ordered NbMoS3.5Se0.5 (space group P3m1), As_S (site 1 of 7), 1 in 21; rev-vdW-DF2; energy of substitution 2.3 eV
tetragonal Cu3AsS4, Te_Cu (site 1 of 2), 1 in 12; r²SCAN+rVV10; energy of substitution 2.4 eV
CuSiO3 (space group Pmma), B substituting for Cu, 1 in 8; r²SCAN+D3(BJ) (remark: not the ground state); energy of substitution 0.2 eV
Al3Ga2Ba3 (space group P6_3/mmc), K_Ba (14-fold site), 1 in 12; PET-OMat-S (machine-learned potential); energy of substitution 1.0 eV
skutterudite IrAs3, Ni_Ir, 1 in 8; PET-OMat-S (machine-learned potential); energy of substitution 0.9 eV
ScAuGa (space group P31m), Li substituting for Au (next to 6 Ga and 3 Sc), 1 in 9; DFT-r2SCAN; energy of substitution 1.0 eV
As2SSe2 (space group C2/m), Si substituting for As (6-fold site), 1 in 12; MACE-MPA-0+D3(BJ) (machine-learned potential); energy of substitution -0.7 eV
InHf6Sb (space group Pm-3), Sn_Sb, 1 in 4; AM05 (remark: doubtful: it includes the strain energy of another functional's geometry); energy of substitution 0.1 eV